Simulation summary

## Ba2AgAuIn [Pmmn]
SCAN+rVV10 results
remark: doubtful: it includes the strain energy of another functional's geometry
total-energy difference E − E(ordered Pmmm): -5.954 meV/atom

## Fe1 Mn1 Ni2 [P4/mmm]
HSE06 results
remark: doubtful: it includes the strain energy of another functional's geometry
total-energy difference E − E(ordered Pmmm): 58.71 meV/atom

## Cd2 Pb1 Se4 Sn1 [Pmm2]
PET-OMAD-S (machine-learned potential) results
total-energy difference E − E(ordered Pmmm): -25.09 meV/atom

## In2 Ni1 Pd1 [Pmm2]
optB86b-vdW results
remark: doubtful: it includes the strain energy of another functional's geometry
total-energy difference E − E(ordered Pmmm): 2.155 meV/atom